Compound & Space group & System & Theory & Remark & Result & experiment \\
\hline
γ-Mg2GeO4(100) & - & atoms: as cut & G0W0@r2SCAN, with the vacuum from r2SCAN & - & ionisation energy by G0W0 9.25 eV; electron affinity by G0W0 2.69 eV & - \\
VAl10 & Fd-3m, no. 227 & - & r2SCAN & - & shear modulus 49 GPa; Young's modulus 126 GPa & - \\
hexagonal InGaO3 & P63/mmc, no. 194 & - & HSE06 & - & theoretical least direct gap 3.54 eV; density 6.73 g/cm³; energy above competing phases 10 meV/atom & InGaO3 (β-Ga2O3 type, C2/m): band gap = 3.3 eV (approximate) \\
Pt5S4 & P21/c & (001) surface & RPBE & on (001), C next to Pt, O to S & barrier to splitting gaseous CO2 in RPBE 2.193 eV; energy of CO2's fragments side by side in RPBE 1.74 eV; transition-state energy for splitting CO2 in RPBE 2.19 eV & - \\
RbBiCdTe3 & Cmcm & - & r2SCAN+rVV10 & - & energy of the cheapest swap of two unlike atoms 1.17 eV & - \\
Hg7In32MoSe24 & P1 & - & r2SCAN+rVV10 & - & bulk modulus 35 GPa & - \\
GeVTe6 & C2/m, no. 12 & - & r2SCAN+rVV10 & - & magnetic moment 0.00 μB/atom & - \\
InAl2N3 & Cmc21, no. 36 & - & TASK & - & theoretical band gap 3.43 eV & - \\
HfTa5C4(100) & C2/m, no. 12 & slab: large & r2SCAN & - & adsorption energy of F by r2SCAN -2.50 eV & - \\
CdAs2 & I4122 & - & r2SCAN+rVV10 & - & density 5.83 g/cm³; energy above competing phases -25 meV/atom; cohesive energy 2.62 eV/atom & density = 5.88 g/cm³ (tetragonal) \\
BiScS3 & R3c, no. 161 & - & HSE06 with spin-orbit coupling & - & theoretical band gap 1.63 eV & - \\
HgGa4Sb4Te & R3m & - & r2SCANh & - & volume 29.8 Å³/atom & - \\
Sr12BiCu12Sc11Se36 & C2/m, no. 12 & - & r2SCAN & - & volume 22.9 Å³/atom & - \\
VAs & Cmcm, no. 63 & - & r2SCAN & - & formation energy -0.67 eV/atom & - \\
AgVTeO6 & P-31c, no. 163 & - & r2SCAN+U & - & magnetic moment 0.00 μB/atom & - \\
Ru16Si15Sb(110) & Fm-3m, no. 225 & - & r2SCAN & - & surface energy 1.42 J/m2 & - \\
Pr3Co2Sn7 & Cmmm, no. 65 & - & r2SCAN & another defect is cheaper & energy of the cheapest swap of two unlike atoms 1.72 eV & - \\
Sc2Zr5O13 & R3, no. 146 & neutral missing oxygen atom & r2SCAN & - & change of the net moment by a vacancy 0.00 μB & - \\
B1 SrSe & - & - & r2SCAN+rVV10 & - & theoretical least direct gap 3.18 eV & smallest direct gap = 4.47 eV (NaCl structure, 2 K, at X) \\
Sr2Pd12Si7 & P-6 & - & r2SCAN & - & density 8.13 g/cm³; energy above competing phases 12 meV/atom; cohesive energy 4.80 eV/atom; states at Fermi level 0.45 per eV per atom & - \\
cubic Ni4N & - & - & r2SCAN & the magnetic order is undecided & largest atomic moment 1.00 μB; magnetisation 0.19 T; size of the spin polarisation at Fermi level 42 %; lead of parallel spins over the best other order -21 meV per magnetic atom & - \\
K2Ba8O8(O2) & P1, no. 1 & - & r2SCAN+rVV10 & - & bulk modulus 51 GPa & - \\
CaRh6GeSb3 & P-6m2, no. 187 & - & r2SCAN & - & shear modulus 65 GPa; Young's modulus 173 GPa & - \\
margarosanite (Ca2PbSi3O9) & - & - & G0W0@r2SCAN & - & theoretical band gap by G0W0 7.08 eV & - \\